Y2FeSbO7 (space group Imma)
functional: DFT (r2SCAN)
volumetric mass density: 5.80 g cm⁻³
formation energy ΔEcp relative to the most competing phases: 10 meV atom⁻¹
cohesive energy of the solid: 5.93 eV/atom
experimental value: Y2FeSbO7 (pyrochlore, Fd-3m): density = 5.811 g/cm³ (powder, calculated from X-ray cell)

chalcopyrite CuAlS2 (space group I-42d)
functional: DFT (r2SCAN)
volumetric mass density: 3.50 g cm⁻³
formation energy ΔEcp relative to the most competing phases: -62 meV atom⁻¹
cohesive energy of the solid: 4.32 eV/atom
experimental value: density = 3.45 g/cm³

PtTeO₄ (space group P4₂/m, tetragonal)
functional: DFT (r2SCAN)
volumetric mass density: 6.69 g cm⁻³
formation energy ΔEcp relative to the most competing phases: 288 meV atom⁻¹
cohesive energy of the solid: 3.77 eV/atom

rhombohedral GdCr₃(BO₃)₄
functional: DFT (r2SCAN)
volumetric mass density: 4.67 g cm⁻³
formation energy ΔEcp relative to the most competing phases: 7 meV atom⁻¹
cohesive energy of the solid: 6.38 eV/atom

YCo3Ni2 (space group P6/mmm)
functional: DFT (r2SCAN)
volumetric mass density: 7.79 g cm⁻³
formation energy ΔEcp relative to the most competing phases: 47 meV atom⁻¹
cohesive energy of the solid: 4.73 eV/atom
electronic density of states at the Fermi level N(EF): 0.85 per eV per atom

Sr3Ga2O6 (space group Pbcn)
functional: DFT (r2SCAN)
volumetric mass density: 4.13 g cm⁻³
formation energy ΔEcp relative to the most competing phases: 94 meV atom⁻¹
cohesive energy of the solid: 5.13 eV/atom

BaPt₂ (space group Fd3̄m, cubic)
functional: DFT (r2SCAN)
volumetric mass density: 13.74 g cm⁻³
formation energy ΔEcp relative to the most competing phases: -44 meV atom⁻¹
cohesive energy of the solid: 5.33 eV/atom
electronic density of states at the Fermi level N(EF): 0.46 per eV per atom

Y8Ge5Sb (space group I-4)
functional: DFT (r2SCAN)
volumetric mass density: 5.62 g cm⁻³
formation energy ΔEcp relative to the most competing phases: 19 meV atom⁻¹
cohesive energy of the solid: 4.96 eV/atom
electronic density of states at the Fermi level N(EF): 0.58 per eV per atom